DFT results

formula & system & method & remark & result \\
\hline
Si(100)-(2×1), with one F on each dimer atom & etch step (*Ge)2(*SiF)SiF + HF(g) → (*Ge)2SiF2 + *SiHF (HF breaking the Si-Si dimer bond; Ge in place of two of the site's Si neighbours), 1.18 nm² cell & r²SCAN+rVV10 & - & ΔE$_{ZPE}$ for the barrier measured from the adsorbed state -0.08 eV; ΔZPE of the transition state relative to the separated reactants -0.02 eV; zero-point correction to the adsorption energy before reaction 0.06 eV; ZPE correction to the reaction energy (separated reactants → product) 0.04 eV \\
OH-terminated α-cristobalite SiO$_{2}$(101), 4.9 single SiOH/nm² & reaction B-O-H* + Hf(NMe2)4 → B-O-Hf(NMe2)3* + HNMe2 (next cycle's ligand exchange; following O-H* + BCl3 → O-BCl2* + HCl and then O-BCl2* + H2O → O-BCl(OH)* + HCl and then O-BCl(OH)* + H2O → O-B(OH)2* + HCl; the grafted B is bonded to one O of the surface), cell cross-section 1.63 nm² parallel to the surface & r²SCAN+rVV10 & - & ZPE(TS) − ZPE(adsorbed state) -0.10 eV; ZPE(TS) − ZPE(separated reactants) -0.09 eV; zero-point energy correction to the adsorption energy before reaction 0.02 eV; ZPE(separated products) − ZPE(separated reactants) -0.01 eV \\
otherwise H-covered Si(001)-2×1 & reaction SiH2Cl2(g) → SiHCl2* + H* (dissociative adsorption) at the two atoms of one dimer (bare Ge and bare Ge), 2.36 nm² cell & r²SCAN+rVV10 & - & ZPE(TS) − ZPE(adsorbed state) -0.04 eV; ZPE(TS) − ZPE(separated reactants) -0.03 eV; zero-point energy correction to the adsorption energy before reaction 0.02 eV; ZPE correction to the reaction energy, separated reactants → product 0.01 eV \\
Ge(100)-(2×1), with one H on each dimer atom & etch step (*Ge)2(*GeH)GeF + HF(g) + H2O(g) → (*Ge)(*GeH)GeF2 + *GeH + H2O(g) (HF breaking the Ge-Ge back bond, with H2O as the proton's relay), 1.28 nm² cell & r²SCAN+rVV10 & - & zero-point vibrational energy (ZPVE) correction to the barrier height from the adsorbed state -0.15 eV; ΔZPE (separated reactants → TS) 0.03 eV; zero-point energy correction to the co-adsorption energy of the two reactant molecules 0.18 eV; ΔE$_{ZPE}$ (separated reactants → separated products) 0.00 eV \\
H-covered 4H-SiC(0001) with bilayer steps, apart from the reacting sites & reaction NH3(g) → NH2* + H* (dissociative adsorption) at two neighbouring atoms of a step's edge (bare C and bare C), cell cross-section 2.62 nm² parallel to the surface & r²SCAN+rVV10 & - & ZPE(TS) − ZPE(adsorbed state) -0.14 eV; ZPE(TS) − ZPE(separated reactants) 0.06 eV; zero-point energy correction to the adsorption energy before reaction 0.20 eV; ZPE correction to the reaction energy, separated reactants → product 0.14 eV \\
hydroxylated wurtzite ZnO(0001), OH_br density = 5.6 nm⁻² (br = bridging) & reaction O-H* + Sn(iPr)(NMe2)3 → O-Sn(iPr)(NMe2)2* + HNMe2 (first ligand exchange), cell cross-section 1.08 nm² parallel to the surface & r²SCAN+rVV10 & the polar slab has an unscreened field & ZPE(TS) − ZPE(adsorbed state) -0.11 eV; ZPE(TS) − ZPE(separated reactants) -0.06 eV; zero-point energy correction to the adsorption energy before reaction 0.05 eV; ZPE(separated products) − ZPE(separated reactants) 0.08 eV \\
H-covered GaN(0001) surface & reaction NH2(g) + H* → NH3(g) (abstraction by a radical) at a surface Ga atom, three-quarters of the surface atoms H-terminated, A = 1.05 nm² per cell & r²SCAN+rVV10 & - & ZPE(TS) − ZPE(adsorbed state) -0.01 eV; ZPE(TS) − ZPE(separated reactants) 0.11 eV; zero-point energy correction to the adsorption energy before reaction 0.12 eV; ZPE(separated products) − ZPE(separated reactants) 0.21 eV \\
m-HfO$_{2}$($\bar{1}$11), clean surface & ligand transfer O* + PCl3 → O-PCl2* + Cl*, which hands Cl to a top Hf atom (originally bonded to 6 O), simulation cell with a 1.31 nm² cross-section parallel to the surface & r²SCAN+rVV10 & - & ΔE$_{ZPE}$ for the barrier measured from the adsorbed state -0.01 eV; ΔZPE of the transition state relative to the separated reactants 0.01 eV; zero-point correction to the adsorption energy before reaction 0.02 eV \\
β-Si$_{3}$N$_{4}$(0001) with respective NH$_{2}$ and NH surface densities of 6.0 and 6.0 nm⁻² & reaction N-SiH2I* + NH2 → N-SiHI* + NH3 (hydrogen abstraction by a radical; following N-H* + SiH2I2 → N-SiH2I* + HI; the grafted Si is bonded to one NH of the surface), calculated in a cell of 1.50 square nanometers & r²SCAN+rVV10 & - & ZPE contribution to E$_{a}$ (from the adsorbed state) 0.00 eV; ΔZPE (separated reactants → transition state) 0.04 eV; ZPE contribution to ΔE$_{rxn}$ (separated products relative to separated reactants) 0.16 eV \\
beta-ZrF$_{4}$ (100) & ligand transfer F* + Hacac → acac* + HF, which hands acac to a top Zr atom (originally bonded to 6 F), simulation cell with a 1.54 nm² cross-section parallel to the surface & r²SCAN+rVV10 & - & ΔE$_{ZPE}$ for the barrier measured from the adsorbed state -0.12 eV; ΔZPE of the transition state relative to the separated reactants -0.08 eV; zero-point correction to the adsorption energy before reaction 0.04 eV; ZPVE correction to ΔE$_{rxn}$ (separated products relative to separated reactants) -0.09 eV \\
OH-terminated α-Al$_{2}$O$_{3}$(0001) with a bridging-OH coverage of 15.3 per nm² & reaction (O)2AlMe* + H2O → (O)2Al(OH)* + CH4 (co-reactant's ligand exchange; following O-H* + AlMe3 → O-AlMe2* + CH4 and then O-H* + O-AlMe2* → (O)2AlMe* + CH4; the grafted Al is bonded to one Al, two O and one OH of the surface), cell cross-section 1.37 nm² parallel to the surface & r²SCAN+rVV10 & - & ZPE(TS) − ZPE(adsorbed state) -0.05 eV; ZPE(TS) − ZPE(separated reactants) 0.04 eV; zero-point energy correction to the adsorption energy before reaction 0.09 eV; ZPE(separated products) − ZPE(separated reactants) 0.04 eV \\